MgZnO2 (I41/amd), -2.4% uniaxial strain along [001]
functional: PBEsol
average volume per atom: 9.5 Å^3/atom